DFT results

## monoclinic Fe₂Nb₂O₇ in C2/m, monoclinic, (010) face, d_slab = 8.1 Å
HSEsol results
net spin moment: 0.73 μ_B/atom